Computed values

rev-vdW-DF2//r2SCAN+rVV10 predicts that the reaction HfCp(NMe2)3 → Hf(C5H5)(NMe2)2* + NMe2* (HfCp(NMe2)3 = (cyclopentadienyl)tris(dimethylamido)hafnium) at a full inhibitor layer of butylphosphonic acid (bound by BuPO3H2 → PC4H10O3* + ½ H2; 5.7 per nm²), less one molecule per cell, on bare ruthenium(0001) (1.57 nm² cell) (remark: not checked against measurements; a surface atom is drawn up, over an unknown barrier; from a constrained structure, not a true saddle; its electronic state is in doubt; the reference layer relaxed to a lower form) has an ETS relative to the separated reactants of 7.46 eV, an energy barrier with respect to the adsorbed state of 8.02 eV and a shift of the transition-state energy by the inhibitor, inhibited less uninhibited surface, each at its best site of 9.23 eV.

r2SCAN+rVV10 predicts that the reaction O-H* + HfCp(OMe)3 → O-Hf(C5H5)(OMe)2* + MeOH (HfCp(OMe)3 = (cyclopentadienyl)trimethoxohafnium) at a full inhibitor layer of (dimethylamino)trimethylsilane (bound by SiMe3(NMe2) + H* → SiC3H9* + C2H7N; 2.8 per nm²) on OH-terminated amorphous SiO2 (4.1 OH nm⁻²) (1.45 nm² cell) (remark: not checked against measurements; one patch of a glass that a learned potential made; the slab has a lower form) has an ETS relative to the separated reactants of 0.58 eV, an energy barrier with respect to the adsorbed state of 1.32 eV, a shift of the transition-state energy by the inhibitor, inhibited less uninhibited surface, each at its best site of 1.72 eV, a reaction energy to the adsorbed products, relative to the separated reactants of 0.47 eV and a ΔE, separated reactants → separated products of 0.79 eV.

rev-vdW-DF2 on r2SCAN+rVV10 geometries predicts that the reaction Si-CH3 + H2O → Si-OH + CH4 of one molecule with one Si-CH3 bond in Si40C44H60 model of a-SiC:H at 42 at% H (at one 1.88 Å bond picked as typical, with the attacked Si bonded to 4 C, and the leaving C to 3 H and 1 Si at angles of 106°, 108° and 120° to the bond) (remark: barely checked against measurements; the glass is a bond-switching model; probably about 0.2 eV too low, to judge by coupled cluster on molecules) has a TS energy (relative to the isolated molecule and bare glass) of 2.14 eV and an activation energy relative to the molecule's lowest-energy state next to the bond of 2.31 eV.

optB88-vdW//r2SCAN+rVV10 gives the reaction [C4H10N]* + MoCl5 → Cl* + [C4H10N]MoCl4* at a full inhibitor layer of butylamine (bound by BuNH2 → C4H10N* + ½ H2; 5.9 per nm²), less one molecule per cell, on bare molybdenum(110) (1.54 nm² cell) (remark: not checked against measurements; the top may be a constrained point on the way into the layer) an ETS relative to the separated reactants of -1.25 eV.